First-principles data

When γ-AlTi (P4/mmm, No. 123) is calculated with GGA-PBEsol, the lowest q = 0 optical phonon frequency ν_opt (minus sign if imaginary) is 271.6 cm^-1.

We ran optB86b-vdW on D0c AlPt3 and found that its V/N is 14.9 A^3/atom.

We ran GGA-PBEsol on B7N5P2 (I-4m2, No. 119) (remark: without LO-TO splitting) and found that its maximum zone-center phonon frequency (no LO-TO splitting) is 1117 cm^-1.

We ran B1WC on Zn3SnTe4 (I-42m) and found that its V/N is 31.5 A^3/atom.

When ordered AgIn0.5Ga0.5O2 (R-3m, No. 166) (SL with (m, n) = (1, 1)) is calculated with r²SCAN, the m_e* is 0.32 m_0.

We ran MACE-MPA-0+D3(BJ) (machine-learned potential) on AcLuNa2S4 (P2/m, No. 10) (with the lattice vectors of Na2AcLuSe4) and found that its lowest q = 0 optical phonon frequency ν_opt (minus sign if imaginary) is 53.91 cm^-1.

When C2InPTi4 (P-6m2, No. 187) is calculated with HSE, the calculated energy band gap is 0.00 eV.

We ran GGA-PBEsol on Mn2SnTe4 (Cmmm, No. 65) (remark: not the ground state) and found that its V/N is 25.7 A^3/atom.